Crystal & Symmetry & System & Functional & Remark & Result & lab value \\
\hline
Rb2WBr6Cl & I41/amd & - & DFT (r2SCAN) & - & D_calc 4.00 g/cc; decomposition energy (negative if stable) 58 meV per atom; cohesive energy Ec 3.04 eV per atom & - \\
AlGeTe & R-3m & - & r2SCAN+rVV10 & - & formation energy per atom -0.33 eV per atom & - \\
TlGaO2 & Ima2 & - & hybrid DFT (HSE06) & - & calculated Eg 3.26 eV & - \\
CsCr3Te3 & P63/m & - & r2SCAN+rVV10 & - & formation energy per atom -0.58 eV per atom & - \\
NaV2F7 & Imma & - & r2SCAN+U+rVV10 & - & atomic volume 14.2 Å³/atom & - \\
P5N4Cl11 & P1 & - & r2SCAN+D4 & - & formation energy per atom -0.74 eV per atom & - \\
Sr2Lu2S5 & Cm & - & r2SCAN+rVV10 & - & formation energy per atom -2.39 eV per atom & - \\
LiBeB3N4 & R3m & - & r2SCANh & - & atomic volume 8.8 Å³/atom & - \\
Hf3Os2IrGe3 & Ima2 & - & DFT (r2SCAN) & - & minimum plasma energy ħω_p over all directions 1.45 eV; plasma frequency maximized over polarization directions 3.81 eV; rms electron velocity at the Fermi level 3.80 10⁵ m/s; resistivity–mean free path product 32.0 10⁻¹⁶ Ω m²; best-axis ρλ product 15.0 10⁻¹⁶ Ω m²; ρλ along the worst axis 74.8 10⁻¹⁶ Ω m² & - \\
laurite (ruthenium(IV) sulfide) & - & - & DFT-PBE & - & formation energy per atom -0.56 eV per atom & formation enthalpy = -47 kcal/mol (298 K) \\
GdPdAl2 & Cmcm & - & DFT-PBE & - & formation energy per atom -0.77 eV per atom & - \\
CsY(CN2)2 & R-3m & - & r2SCAN+rVV10 & - & D_calc 3.63 g/cc; decomposition energy (negative if stable) 96 meV per atom; cohesive energy Ec 5.74 eV per atom & - \\
KTcCl6 & I-4 & - & r2SCAN+rVV10 & - & maximum local magnetic moment 1.47 μ_B; μ0M 0.11 T; min(E_non-FM) − EFM 6 meV per magnetic atom & - \\
Rb2NiPdF6 & R3m & element: Pd & r2SCAN+U+V (U and V by linear response) & - & fundamental gap from Hubbard-corrected r2SCAN (r2SCAN+U+V) 4.83 eV & - \\
CuCrF8 & P-1 & - & r2SCAN+U & the magnetic order is undecided & magnetization M 0.00 Bohr magnetons per atom & - \\
HfWRe & Cmcm & - & DFT (r2SCAN) & - & D_calc 17.16 g/cc; decomposition energy (negative if stable) -15 meV per atom; cohesive energy Ec 7.61 eV per atom; density of states at the Fermi level 0.58 per eV per atom & - \\
ZrPtC & F-43m & - & hybrid DFT (HSE06) & - & calculated Eg 0.29 eV & - \\
ZnVF4 & Cmmm & - & r2SCAN+U & - & atomic volume 12.0 Å³/atom & - \\
SbBS3 & P213 & - & DFT (r2SCAN) & - & calculated Eg 2.42 eV & - \\
TlScCr2O8 & P-3m1 & - & DFT (r2SCAN) & - & formation energy per atom -2.18 eV per atom & - \\
Na2FeRhO4 & R-3m & transition: Curie & r2SCAN+U fit to orders & - & Weiss temperature θ from a fit to spin-configuration energies 56 K & - \\
Ti3NiSi8 & P4/mmm & - & DFT (r2SCAN) & - & D_calc 3.84 g/cc; decomposition energy (negative if stable) 137 meV per atom; cohesive energy Ec 5.03 eV per atom; density of states at the Fermi level 0.47 per eV per atom & - \\
Cu5BSe4 & I-42m & - & hybrid DFT (HSE06) & - & calculated direct gap Eg^dir 0.91 eV & - \\
NbOF3 (niobium oxide trifluoride) & Cmcm & - & hybrid DFT (HSE06) & - & calculated direct gap Eg^dir 4.04 eV & - \\